r2SCAN+SOC run on HfSbSc in P4/nmm finished: electronic density of states near the Fermi level (within about 0.4 eV) = 0.749 states/eV per atom
r²SCAN run on SnTe₂ in P6₃mc finished: electronic density of states near the Fermi level (within about 0.4 eV) = 0.418 states/eV per atom
HSE run on Al₄MoNi₂Ti in Pmm2, neutral Ni_Al defect (next to 6 Al, 4 Mo and 2 Ni), 32 atoms per supercell finished: electronic density of states near the Fermi level (within about 0.4 eV) = 0.361 states/eV per atom, spin polarization near the Fermi level = 10.30 %, total spin magnetic moment of the cell = 5.188 Bohr magnetons, largest local magnetic moment (spin contribution) = 0.565 Bohr magnetons
HSE run on Rh₃S₈ in R3̄, Se_S defect (4-fold site), 1 in every 24 substituted finished: electronic density of states near the Fermi level (within about 0.4 eV) = 0.254 states/eV per atom
r2SCAN+SOC run on Au2AgIn2Sn in P-4m2 (remark: doubtful) finished: electronic density of states near the Fermi level (within about 0.4 eV) = 0.384 states/eV per atom
AM05 run on CaIn₂Pd₄Sn in R3̄m, neutral Ca_In defect, 32 atoms per supercell finished: electronic density of states near the Fermi level (within about 0.4 eV) = 0.345 states/eV per atom
HISS run on CrCuInS₄ in Imma, Ag_Cu defect, 1 in every 4 substituted finished: electronic density of states near the Fermi level (within about 0.4 eV) = 0.165 states/eV per atom, spin polarization near the Fermi level = 45.18 %, total spin magnetic moment of the cell = 8 Bohr magnetons, largest local magnetic moment (spin contribution) = 2.981 Bohr magnetons
GGA-PBEsol run on CN₄Nb₂Ti₃ in I4mm finished: electronic density of states near the Fermi level (within about 0.4 eV) = 0.392 states/eV per atom